Calculated properties

[PBEsol] MgMnSc₂ in No. 123, neutral C interstitial, supercell size: 32 atoms: maximum change in position of a host atom = 0.188 Å
[r2SCAN] CuHfInPt in No. 216, neutral O interstitial, supercell size: 32 atoms: maximum change in position of a host atom = 0.516 Å
[r2SCAN] Ca₂Pt₃Rh in No. 166, neutral O interstitial, supercell size: 24 atoms: maximum change in position of a host atom = 0.202 Å
[r2SCAN] Al₄CoNi₂Ti in No. 123, neutral H interstitial, supercell size: 32 atoms: maximum change in position of a host atom = 0.147 Å
[r2SCAN] SrPd2Bi in R-3m, neutral Pd interstitial, 32-atom cell: maximum change in position of a host atom = 1.203 Å
[r2SCAN] ordered GaP₀.₅Sb₀.₅ in No. 1, neutral Ga interstitial, supercell size: 24 atoms: maximum change in position of a host atom = 0.185 Å
[r2SCAN] Cu3NbS2Te2 in Cmm2, neutral Nb interstitial, 32-atom cell: maximum change in position of a host atom = 2.888 Å
[r2SCAN] As₂ScY₂ in No. 127, neutral As interstitial, supercell size: 30 atoms: maximum change in position of a host atom = 0.440 Å
[r2SCAN] Ba₂CoLa₂O₁₂Te₂ in No. 148, neutral F interstitial, supercell size: 38 atoms: maximum change in position of a host atom = 1.057 Å
[PBEsol] BaFe2C2 in I4/mmm, neutral Fe interstitial, 25-atom cell: maximum change in position of a host atom = 0.446 Å
[r2SCAN] Ge₄SeSn₂Te₅ in No. 6, neutral Sn interstitial, supercell size: 48 atoms: maximum change in position of a host atom = 2.443 Å
[r2SCAN] Zr2InS4 in P2/m, neutral In interstitial, 28-atom cell: maximum change in position of a host atom = 0.097 Å
[r2SCAN] Bi₂RuSc₆ in No. 189, neutral vacancy on the Sc sublattice (12-fold site), supercell size: 27 atoms: maximum change in position of a host atom = 0.166 Å
[PBEsol] KLuO₂ in No. 194, neutral K interstitial, supercell size: 32 atoms: maximum change in position of a host atom = 0.449 Å
[r2SCAN] V3P in I-4, neutral H interstitial, 32-atom cell: maximum change in position of a host atom = 0.074 Å
[r2SCAN] BaSi₂ (barium disilicide) in No. 191, neutral S interstitial, supercell size: 36 atoms: maximum change in position of a host atom = 0.384 Å